First-principles data

4H-SiC, vacancy–F complex (V(Si)–F(i)), Si(h) site, total magnetization 0 μ_B (q = +1) and 1 μ_B (q = 0) by HISS (remark: the same atoms are lower as another defect; the spin is unsure; such values missed their lab check) → lattice relaxation energy in charge state +1, starting from the relaxed structure of charge state 0 0.45 eV, Huang-Rhys parameter for charge state +1, from the relaxed geometry of charge state 0 9.1, effective phonon energy ħΩ in charge state +1, along the +1/0 configuration coordinate 43 meV, lattice relaxation energy in charge state 0, starting from the relaxed structure of charge state +1 0.51 eV, Huang-Rhys parameter for charge state 0, from the relaxed geometry of charge state +1 10, effective phonon energy ħΩ in charge state 0, along the +1/0 configuration coordinate 43 meV
monoclinic HfO2, Nb–Si complex (Nb(Hf)–Si(Hf)), total spin moment of 2 μB in the -1 charge state and 1 μB in the -2 charge state, with a metastable structure in the -2 charge state by DD-r²SCAN (remark: such values missed their lab check) → lattice relaxation energy in charge state -1, starting from the relaxed structure of charge state -2 0.97 eV, Huang-Rhys parameter for charge state -1, from the relaxed geometry of charge state -2 26, effective phonon energy ħΩ in charge state -1, along the -1/-2 configuration coordinate 30 meV, effective phonon energy ħΩ in charge state -2, along the -1/-2 configuration coordinate 27 meV
low quartz (SiO2), C–K complex (C(O)–K(i)), M_tot = 0 μ_B at q = +3, M_tot = 1 μ_B at q = +2 by HSE06 hybrid DFT (remark: it has rearranged away from the named sites; the same atoms are lower as another defect; the pair isn't bound at some charges; an unsure charge correction; such values missed their lab check) → lattice relaxation energy in charge state +3, starting from the relaxed structure of charge state +2 2.00 eV, lattice relaxation energy in charge state +2, starting from the relaxed structure of charge state +3 2.25 eV
InGaZnO4 (P2/m), Mg–N complex (Mg(Zn)–N(O)), cation-ordered structure, O site coordinated by 2 Ga + 2 Zn (mean distance 2.03 Å), total magnetic moment 1 μB for q = 0 and 0 μB for q = -1 by r2SCAN meta-GGA (remark: the pair isn't bound at some charges; such values missed their lab check) → lattice relaxation energy in charge state 0, starting from the relaxed structure of charge state -1 0.95 eV, Huang-Rhys parameter for charge state 0, from the relaxed geometry of charge state -1 29, effective phonon energy ħΩ in charge state 0, along the 0/-1 configuration coordinate 28 meV, lattice relaxation energy in charge state -1, starting from the relaxed structure of charge state 0 1.07 eV, Huang-Rhys parameter for charge state -1, from the relaxed geometry of charge state 0 31, effective phonon energy ħΩ in charge state -1, along the 0/-1 configuration coordinate 30 meV
rutile (TiO2), substitutional Rh on the Ti site (Rh(Ti)), net moment 2 μB in the +1 state and 1 μB in the 0 state, metastable atomic configuration in the +1 and 0 states by HSE06 hybrid DFT (remark: depends on the cell's size; such values missed their lab check) → lattice relaxation energy in charge state +1, starting from the relaxed structure of charge state 0 0.69 eV, Huang-Rhys parameter for charge state +1, from the relaxed geometry of charge state 0 17, effective phonon energy ħΩ in charge state +1, along the +1/0 configuration coordinate 31 meV, lattice relaxation energy in charge state 0, starting from the relaxed structure of charge state +1 0.73 eV, Huang-Rhys parameter for charge state 0, from the relaxed geometry of charge state +1 18, effective phonon energy ħΩ in charge state 0, along the +1/0 configuration coordinate 30 meV
bixbyite In2O3 (Ia-3), Mg–vacancy complex (Mg(In)–V(In)), 6-fold O-coordinated In site (mean distance 2.18 Å) and 6-fold O-coordinated In site (mean distance 2.19 Å), total magnetic moment 4 μB for q = +2 and 3 μB for q = +1 by HSE06 hybrid DFT (remark: the same atoms are lower as another defect; from an extrapolated curve; such values missed their lab check) → lattice relaxation energy in charge state +2, starting from the relaxed structure of charge state +1 0.87 eV, Huang-Rhys parameter for charge state +2, from the relaxed geometry of charge state +1 28
α-Al2O3 (R-3c), Al self-interstitial (Al(i)), total spin moment of 0 μB in the +1 charge state and 1 μB in the 0 charge state, with a metastable structure in the +1 charge state by r2SCAN meta-GGA (remark: a lower electronic state was found; such values missed their lab check) → lattice relaxation energy in charge state +1, starting from the relaxed structure of charge state 0 2.24 eV, Huang-Rhys parameter for charge state +1, from the relaxed geometry of charge state 0 39, effective phonon energy ħΩ in charge state +1, along the +1/0 configuration coordinate 52 meV, effective phonon energy ħΩ in charge state 0, along the +1/0 configuration coordinate 53 meV, luminescence band width at 0 K for capture of a hole by the defect with charge 0 0.67 eV
diamond cubic Si (Fd-3m), S–Sb complex (S(Si)–Sb(Si)), M_tot = 0 μ_B at q = +1, M_tot = 1 μ_B at q = 0 by HISS (remark: it has rearranged away from the named sites; depends on the cell's size; such values missed their lab check) → lattice relaxation energy in charge state +1, starting from the relaxed structure of charge state 0 0.03 eV, Huang-Rhys parameter for charge state +1, from the relaxed geometry of charge state 0 0.92, effective phonon energy ħΩ in charge state +1, along the +1/0 configuration coordinate 32 meV, lattice relaxation energy in charge state 0, starting from the relaxed structure of charge state +1 0.02 eV, Huang-Rhys parameter for charge state 0, from the relaxed geometry of charge state +1 0.81, effective phonon energy ħΩ in charge state 0, along the +1/0 configuration coordinate 30 meV
beta-Si3N4 (P63/m), Hf on Si's site next to interstitial O, net spin 1 μB at charge -1 and 0 μB at charge -2, in a metastable form at charge -1 by HSE06 hybrid DFT (remark: one charge is never the lowest (negative U); such values missed their lab check) → lattice relaxation energy in charge state -1, starting from the relaxed structure of charge state -2 0.87 eV, Huang-Rhys parameter for charge state -1, from the relaxed geometry of charge state -2 15, effective phonon energy ħΩ in charge state -1, along the -1/-2 configuration coordinate 50 meV, lattice relaxation energy in charge state -2, starting from the relaxed structure of charge state -1 0.96 eV, Huang-Rhys parameter for charge state -2, from the relaxed geometry of charge state -1 15, effective phonon energy ħΩ in charge state -2, along the -1/-2 configuration coordinate 55 meV
w-AlN, substitutional C on the Al site (C(Al)), total spin moment of 0 μB in the -1 charge state and 1 μB in the -2 charge state, with a metastable structure in the -1 charge state by HISS (remark: it has rearranged away from the named sites; one charge is never the lowest (negative U); such values missed their lab check) → lattice relaxation energy in charge state -1, starting from the relaxed structure of charge state -2 1.67 eV
HfZrO4 (Pc), substitutional Al on the Zr site (Al(Zr)), M_tot = 2 μ_B at q = +1, M_tot = 1 μ_B at q = 0 by HISS (remark: the same atoms are lower as another defect; such values missed their lab check) → lattice relaxation energy in charge state +1, starting from the relaxed structure of charge state 0 1.37 eV, Huang-Rhys parameter for charge state +1, from the relaxed geometry of charge state 0 41, effective phonon energy ħΩ in charge state +1, along the +1/0 configuration coordinate 29 meV, lattice relaxation energy in charge state 0, starting from the relaxed structure of charge state +1 1.48 eV, Huang-Rhys parameter for charge state 0, from the relaxed geometry of charge state +1 42, effective phonon energy ħΩ in charge state 0, along the +1/0 configuration coordinate 31 meV
monoclinic Ga2O3, Al–vacancy complex (Al(Ga)–V(O)), 6 O around the Ga site (mean 2.00 Å) and 3 Ga around the O site (mean 1.87 Å), M = 1 μ_B for charge +1, 0 μ_B for charge 0, charge +1 in its metastable form by DD-r²SCAN (remark: one charge is never the lowest (negative U); the pair isn't bound at some charges; such values missed their lab check) → lattice relaxation energy in charge state +1, starting from the relaxed structure of charge state 0 1.38 eV, Huang-Rhys parameter for charge state +1, from the relaxed geometry of charge state 0 45, effective phonon energy ħΩ in charge state +1, along the +1/0 configuration coordinate 26 meV, lattice relaxation energy in charge state 0, starting from the relaxed structure of charge state +1 1.52 eV, Huang-Rhys parameter for charge state 0, from the relaxed geometry of charge state +1 41, effective phonon energy ħΩ in charge state 0, along the +1/0 configuration coordinate 32 meV
A-type La2O3, substitutional C on the O site (C(O)), total spin moment of 0 μB in the +4 charge state and 1 μB in the +3 charge state, with a metastable structure in the +3 charge state by HISS (remark: it has rearranged away from the named sites; one charge is never the lowest (negative U); such values missed their lab check) → lattice relaxation energy in charge state +4, starting from the relaxed structure of charge state +3 1.65 eV, Huang-Rhys parameter for charge state +4, from the relaxed geometry of charge state +3 50, effective phonon energy ħΩ in charge state +4, along the +4/+3 configuration coordinate 30 meV, lattice relaxation energy in charge state +3, starting from the relaxed structure of charge state +4 1.33 eV, Huang-Rhys parameter for charge state +3, from the relaxed geometry of charge state +4 39, effective phonon energy ħΩ in charge state +3, along the +4/+3 configuration coordinate 30 meV